We ran DFT-r2SCAN on Sr2RhPtN [P4/mmm] and found that its reflectance at 450 nm is 51 %, its reflectance at 550 nm is 52 %, its reflectance at 633 nm is 50 % and its reflectance at 650 nm is 50 %. We ran DFT-r2SCAN on HfNbAu [P4/nmm] and found that its reflectance at 450 nm is 51 %, its reflectance at 550 nm is 49 %, its reflectance at 633 nm is 48 % and its reflectance at 650 nm is 48 %. We ran DFT-r2SCAN on Y₆SnP₂S₃ [C2/m] and found that its reflectance at 450 nm is 28 %, its reflectance at 550 nm is 27 %, its reflectance at 633 nm is 30 % and its reflectance at 650 nm is 31 %. We ran r2SCAN+U on Sr₂CoReO₆ [R-3] and found that its reflectance at 450 nm is 15 %, its reflectance at 550 nm is 21 %, its reflectance at 633 nm is 22 % and its reflectance at 650 nm is 21 %. When PtZnGa [P4₂/mmc] is calculated with DFT-r2SCAN, the reflectance at 450 nm is 63 %, the reflectance at 550 nm is 78 %, the reflectance at 633 nm is 80 % and the reflectance at 650 nm is 80 %. When V₅Ru₃ [Cmmm] is calculated with DFT-r2SCAN, the reflectance at 450 nm is 63 %, the reflectance at 550 nm is 60 %, the reflectance at 633 nm is 60 % and the reflectance at 650 nm is 60 %. We ran DFT-r2SCAN on Ca₂NiPtP₂ [Pmc2₁] and found that its reflectance at 450 nm is 41 %, its reflectance at 550 nm is 48 %, its reflectance at 633 nm is 47 % and its reflectance at 650 nm is 47 %. We ran DFT-r2SCAN on La₂Ir₂Zn [C2/c] and found that its reflectance at 450 nm is 50 %, its reflectance at 550 nm is 48 %, its reflectance at 633 nm is 52 % and its reflectance at 650 nm is 52 %. We ran DFT-r2SCAN on PdGa12Al6 [R-3] and found that its reflectance at 450 nm is 77 %, its reflectance at 550 nm is 79 %, its reflectance at 633 nm is 79 % and its reflectance at 650 nm is 79 %. When CeCr₂Si₂C [P4/mmm] is calculated with DFT-r2SCAN, the reflectance at 450 nm is 45 %, the reflectance at 550 nm is 44 %, the reflectance at 633 nm is 48 % and the reflectance at 650 nm is 48 %. We ran DFT-r2SCAN on Sc₂ReSi₂ [P4/mbm] and found that its reflectance at 450 nm is 53 %, its reflectance at 550 nm is 46 %, its reflectance at 633 nm is 48 % and its reflectance at 650 nm is 48 %. We ran DFT-r2SCAN on SrMg11Ni [C2/m] and found that its reflectance at 450 nm is 77 %, its reflectance at 550 nm is 78 %, its reflectance at 633 nm is 77 % and its reflectance at 650 nm is 77 %. When Pd₆AlSn [P4/mmm] is calculated with DFT-r2SCAN, the reflectance at 450 nm is 64 %, the reflectance at 550 nm is 66 %, the reflectance at 633 nm is 64 % and the reflectance at 650 nm is 63 %. When Sr₂Pd₄GeAs₃ [P-4m2] is calculated with DFT-r2SCAN, the reflectance at 450 nm is 29 %, the reflectance at 550 nm is 57 %, the reflectance at 633 nm is 65 % and the reflectance at 650 nm is 66 %. We ran DFT-r2SCAN on Mg₈Pt₆Sb [R-3] and found that its reflectance at 450 nm is 54 %, its reflectance at 550 nm is 59 %, its reflectance at 633 nm is 62 % and its reflectance at 650 nm is 63 %. When La₂PtTe [R-3m] is calculated with r2SCAN+rVV10, the reflectance at 450 nm is 34 %, the reflectance at 550 nm is 24 %, the reflectance at 633 nm is 20 % and the reflectance at 650 nm is 21 %.